Computed values

Calculations on initially clean InP(110) after adsorption of 10.9 H atoms per nm² (A = 1.47 nm² per surface cell) with r²SCAN+rVV10 (remark: a rebuilt layer, which a real surface needn't reach) yield a mean Bader charge after the modification (surface In bonded to 1 H of the added atoms) of 0.85 e.